Calculated properties

Al2CO in P-4m2
functional: PBEsol
lowest zone-center optical phonon frequency (negative if imaginary): 300.2 cm⁻¹
orientation-averaged phonon thermal conductivity at 300 K: 54.34 W/mK
lattice contribution to the thermal conductivity normal to the c axis at 300 K: 61.27 W/mK
lattice contribution to the c-axis thermal conductivity at 300 K: 40.47 W/mK
mean phonon thermal conductivity κ_ph at 300 K, excluding phonon-isotope scattering: 54.44 W/mK

tetragonal Mg2AgGaTe4 (magnesium silver gallium telluride) in I-42m, +1.5% uniaxial strain along [001]
functional: HSE06
lowest zone-center optical phonon frequency (negative if imaginary): 42.06 cm⁻¹

In2PdNi in P4/mmm
functional: PBEsol
lowest zone-center optical phonon frequency (negative if imaginary): 44.34 cm⁻¹

rhombohedral V3Mo2 intermetallic in R-3m, -0.75% uniaxial strain along [0001]
functional: r2SCAN
lowest zone-center optical phonon frequency (negative if imaginary): 207.2 cm⁻¹

tetragonal SrPd2SnP (strontium palladium tin phosphide) in I4mm
functional: PET-OMAD-S (machine-learned potential)
lowest zone-center optical phonon frequency (negative if imaginary): 35.09 cm⁻¹

rutile-type ZrO2, at 8 GPa
functional: r2SCAN
lowest zone-center optical phonon frequency (negative if imaginary): 69.49 cm⁻¹
lattice contribution to the thermal conductivity normal to the c axis at 300 K: 17.48 W/mK
observed: ZrO2 (phase not stated) at ambient pressure: thermal conductivity = 1.98 W/(m K) (ceramic)

Ga2Te5 in I4/m, +1.5% uniaxial strain along [100]
functional: HSE12
lowest zone-center optical phonon frequency (negative if imaginary): 65.30 cm⁻¹

monoclinic Ge3S5Se in Cm, +1% biaxial strain in the (001) plane
functional: r²SCAN+rVV10
lowest zone-center optical phonon frequency (negative if imaginary): 75.71 cm⁻¹

cubic Fe3Zn intermetallic in Pm-3m
functional: MACE-MPA-0 (machine-learned potential)
lowest zone-center optical phonon frequency (negative if imaginary): 161.1 cm⁻¹

Cu2O in Pn-3m, +2% biaxial strain in the (110) plane
functional: r2SCAN
lowest zone-center optical phonon frequency (negative if imaginary): 68.23 cm⁻¹

KTlGeCl6 in F-43m, on the lattice of CsKGeCl6
functional: HSE06
lowest zone-center optical phonon frequency (negative if imaginary): -26.57 cm⁻¹

Al3NP2 in P3m1
functional: PET-OMat-S+D3(BJ) (machine-learned potential)
lowest zone-center optical phonon frequency (negative if imaginary): 84.21 cm⁻¹

monoclinic LuHTeSe in Pm
functional: HSE06+D3
lowest zone-center optical phonon frequency (negative if imaginary): 36.59 cm⁻¹

KLi2F3 in Immm
functional: PBEsol
lowest zone-center optical phonon frequency (negative if imaginary): 125.9 cm⁻¹
⟨ε_∞⟩: 2.075
static refractive index n(0) averaged over directions: 1.440

NbV3Ni8 in Immm, -0.5% biaxial strain in the (001) plane
functional: CHGNet 0.3.0 (machine-learned potential)
lowest zone-center optical phonon frequency (negative if imaginary): -79.59 cm⁻¹

triclinic AgBi3S6 (silver bismuth sulfide) in P-1, +1.6% uniaxial strain along [010], other dimensions held
functional: PBEsol
lowest zone-center optical phonon frequency (negative if imaginary): 28.55 cm⁻¹

monoclinic ordered ZnSe0.75Te0.25 in Cm
functional: PET-MAD-S 1.6 (machine-learned potential)
lowest zone-center optical phonon frequency (negative if imaginary): 51.53 cm⁻¹

tetragonal CaHN in I4mm, on the lattice of SrHN
functional: r²SCAN+D3(BJ)
lowest zone-center optical phonon frequency (negative if imaginary): 71.00 cm⁻¹
⟨ε_∞⟩: 4.218
static refractive index n(0) averaged over directions: 2.054
optical anisotropy Δn (n_e − n_o): -0.117

cubic MgZrAuAg intermetallic in F-43m
functional: PBEsol
lowest zone-center optical phonon frequency (negative if imaginary): 84.12 cm⁻¹
λ_e-ph: 0.348
300 K electron mean free path: 7.034 nm

Sc4BSe3 in Cmmm
functional: PBEsol
lowest zone-center optical phonon frequency (negative if imaginary): 112.3 cm⁻¹
λ_e-ph: 0.225
300 K electron mean free path: 9.888 nm

chalcopyrite ZnSnAs2 in I-42d, at 2 GPa
functional: PBEsol
lowest zone-center optical phonon frequency (negative if imaginary): 54.95 cm⁻¹

Rh2O3(II)-type Ga2O3, +2% uniaxial strain along [001], other dimensions held
functional: MACE-MPA-0 (machine-learned potential)
lowest zone-center optical phonon frequency (negative if imaginary): 123.5 cm⁻¹

Al4AsS3 in I4/mmm
functional: r2SCAN
lowest zone-center optical phonon frequency (negative if imaginary): 62.11 cm⁻¹

orthorhombic Cd2PbS2Te in Imm2, on the lattice of Cd2HgS2Te
functional: PBEsol
lowest zone-center optical phonon frequency (negative if imaginary): -26.29 cm⁻¹

cubic MoNiAl2 intermetallic in Fm-3m
functional: r2SCAN
lowest zone-center optical phonon frequency (negative if imaginary): 190.3 cm⁻¹
λ_e-ph: 1.081
300 K electron mean free path: 2.153 nm

α-Bi2SeO5, +1.5% biaxial strain in the (001) plane
functional: r²SCAN+D3(BJ)
lowest zone-center optical phonon frequency (negative if imaginary): 15.00 cm⁻¹

rhombohedral LuCuO2 (lutetium copper oxide) in R-3m
functional: N12
lowest zone-center optical phonon frequency (negative if imaginary): 107.9 cm⁻¹
⟨ε_∞⟩: 4.654
static refractive index n(0) averaged over directions: 2.157
optical anisotropy Δn (n_e − n_o): -0.131

orthorhombic La3SnN (lanthanum tin nitride) in Imm2
functional: PBEsol
lowest zone-center optical phonon frequency (negative if imaginary): 56.83 cm⁻¹
λ_e-ph: 0.778
300 K electron mean free path: 2.322 nm

Ag2MgSiS3Se in Cm
functional: r2SCAN
lowest zone-center optical phonon frequency (negative if imaginary): 44.55 cm⁻¹

monoclinic InGaBAlP4 in Pm, -2.4% uniaxial strain along [001]
functional: MACE-MPA-0 (machine-learned potential)
lowest zone-center optical phonon frequency (negative if imaginary): 68.15 cm⁻¹

orthorhombic YGe3 (yttrium germanide) in Cmcm
functional: HISS
lowest zone-center optical phonon frequency (negative if imaginary): 45.78 cm⁻¹

CaMnSi2O6 in R-3, -3% uniaxial strain along [11-20]
functional: HSE06
lowest zone-center optical phonon frequency (negative if imaginary): 130.4 cm⁻¹